Simulation summary

Q: What does RPBE ΔSCF on r2SCAN+rVV10 geometries give for a surface W atom (bonded to 10 W, and to 2 C and Ru of the adsorbate; 0.1 Å below the adsorbate-free surface's top heavy atom) beside reacted tricarbonyl(1,3-cyclohexadiene)ruthenium (split into C8H8O2Ru (on W) and CO (on W)) on bare W(110) slab (at a coverage of 0.88/nm²) (remark: its lab check passed, but had no case like this; other products may be lower)?
A: The W 4f7/2 binding energy (referenced to the Fermi level, calibrated to one measured line) is 31.17 eV and the XPS chemical shift of W 4f7/2 from the substrate component is -0.22 eV.